Simulation summary

TmIn3(110) on Al6Ge5(10-11)
functional: r2SCAN+rVV10 with HSE06 band edges
remark: this method failed a lab check: a barrier's change between two metals on one substrate; 4f levels left out
electron barrier: 0.48 eV
hole barrier: 0.33 eV

copper(001) coating on scheelite-structured calcium tungstate (001)
functional: r2SCAN+rVV10 with HSE06 band edges
electron barrier: 0.99 eV

titanium nitride (100) on iron diarsenide (101)
functional: r2SCAN+rVV10 with HSE06 band edges
remark: this method failed a lab check: a barrier's change between two metals on one substrate
electron barrier: 0.47 eV
hole barrier: 0.85 eV

TiCu on GaN(0001)
functional: r2SCAN with HSE06 band edges
remark: this method failed its lab check
electron barrier: 0.69 eV
hole barrier: 2.46 eV

tantalum trialuminide on top of InAlP2(110)
functional: r2SCAN with HSE06 band edges
remark: this method failed its lab check
electron barrier: 0.82 eV
hole barrier: 1.42 eV

TaRh3 on GaAs(001)
functional: r2SCAN with HSE06 band edges
remark: this method failed its lab check
electron barrier: 0.57 eV
hole barrier: 0.66 eV

potassium on top of indium phosphide (110)
functional: r2SCAN with HSE06 band edges
remark: this method failed a lab check: a barrier's change between two contacts on one III–V crystal; this method failed a lab check: a barrier's change between two nitrides or other such compounds on Si or Ge
electron barrier: 0.22 eV
hole barrier: 1.12 eV

cobalt disilicide (111) on monoclinic hafnium oxide (10-1)
functional: r2SCAN+rVV10 with HSE06 band edges
remark: this method failed a lab check: a barrier's change between two metals on one substrate
electron barrier: 1.68 eV
hole barrier: 3.98 eV

triiron silicide on top of cadmium selenide (10-10)
functional: r2SCAN with HSE06 band edges
remark: this method failed a lab check: a barrier's change between two contacts on one III–V crystal; this method failed a lab check: a barrier's change between two nitrides or other such compounds on Si or Ge
electron barrier: -0.18 eV
hole barrier: 1.60 eV

zirconium digermanide (021) on RbLaSe2(0001)
functional: r2SCAN+rVV10 with HSE06 band edges
remark: this method failed a lab check: a barrier's change between two metals on one substrate
electron barrier: 2.72 eV
hole barrier: 0.15 eV

nickel monosilicide on top of N-terminated diamond(001)
functional: r2SCAN with HSE06 band edges
remark: this method failed its lab check
electron barrier: 3.04 eV
hole barrier: 2.26 eV

SmRh(100) on monoclinic hafnium oxide (10-1)
functional: r2SCAN+rVV10 with HSE06 band edges
remark: this method failed a lab check: a barrier's change between two metals on one substrate; 4f levels left out
electron barrier: 0.95 eV
hole barrier: 4.72 eV

ZrNi on top of α-Ga2O3(11-20)
functional: r2SCAN with HSE06 band edges
remark: this method failed its lab check
electron barrier: 0.14 eV
hole barrier: 4.48 eV

a-AlDyO3/4H-SiC interface
functional: r2SCAN with hybrid band edges
remark: a learned potential made the glass; this method failed a lab check: barrier for electrons; 4f levels left out
electron barrier: 0.665 eV

nickel(001) coating on molybdite-structured molybdenum trioxide (100)
functional: r2SCAN+rVV10 with HSE06 band edges
electron barrier: 0.38 eV

Nb(110) on Al2O3(01−12) (corundum structure)
functional: r2SCAN+rVV10 with HSE06 band edges
electron barrier: 3.57 eV

Ni2Ga3 on Ge(111)
functional: r2SCAN with HSE06 band edges
remark: this method failed its lab check
electron barrier: 0.48 eV
hole barrier: 0.17 eV

P63/mmc C(0001) on F-43m CdTe(110)
functional: r2SCAN+rVV10 with HSE06 band edges
remark: this method failed a lab check: a barrier's change between two metals on one substrate
electron barrier: 0.43 eV
hole barrier: 0.86 eV

amorphous Ti0.6Si0.4O2 on SiGe
functional: r2SCAN with hybrid band edges
remark: a learned potential made the glass; this method failed its lab check
electron barrier: 1.053 eV
hole barrier: 4.185 eV

HoRh(110) on Cu2CdSiTe4(110)
functional: r2SCAN+rVV10 with HSE06 band edges
remark: this method failed a lab check: a barrier's change between two metals on one substrate; 4f levels left out
electron barrier: 0.64 eV
hole barrier: 0.50 eV

Nb3B4(001) on AlInN2(010) [wurtzite (10-10)]
functional: r2SCAN+rVV10 with HSE06 band edges
remark: this method failed a lab check: a barrier's change between two metals on one substrate
electron barrier: 0.59 eV
hole barrier: 1.92 eV

Im-3m Mo(111) on P-3m1 HfSe2(0001)
functional: r2SCAN+rVV10 with HSE06 band edges
remark: this method failed a lab check: a barrier's change between two metals on one substrate
electron barrier: 0.16 eV
hole barrier: 0.84 eV

ZrRh3(100) on SrZn2P2(10-11)
functional: r2SCAN+rVV10 with HSE06 band edges
remark: this method failed a lab check: a barrier's change between two metals on one substrate
electron barrier: 0.53 eV
hole barrier: 0.92 eV

Y2Au on top of InGaAs2(001)
functional: r2SCAN with HSE06 band edges
remark: this method failed its lab check
electron barrier: -0.34 eV
hole barrier: 0.86 eV